First-principles data

Rh2Pd2SbAs (P4mm), -2% uniaxial strain along [110] by r2SCAN → atomic volume 16.4 Å^3/atom
cubic TiFeCo$_4$ (F$\bar{4}$3m) by PBEsol (remark: doubtful) → formation energy per atom -0.15 eV atom⁻¹
NbMoSe4 (Pmmn) by PET-OMAD-S (machine-learned potential) (remark: doubtful: it includes the strain energy of another functional's geometry) → formation energy per atom -0.81 eV atom⁻¹
rhombohedral ScBi$_2$FeO$_6$ (R$\bar{3}$), fixed TiBi$_2$FeO$_6$ cell by PBEsol (remark: doubtful: the cells may be in different spin or electronic states, so their differences needn't come from the stated change) → theoretical VBM–CBM gap 0.00 eV